DFT results

With DD-PBE0 on HSE06 geometries, we obtain for the Cl_O–C_O pair in monoclinic zirconium oxide (P21/c) (charge 0, spin 1/2, on the O site with 4 Zr at a mean 2.21 Å and the O site with 3 Zr at a mean 2.09 Å, about C1 symmetry, nucleus: Zr with 6 O at 2.03 to 2.22 Å and 1 Cl at 2.44 Å, 4.71 Å from the atom with the most spin) (remark: this charge is never the stable one; the isotropic part lacks core polarization) an axial hyperfine parameter b of ⁹¹Zr (defined by A∥ = a + 2b) of -2.46 MHz.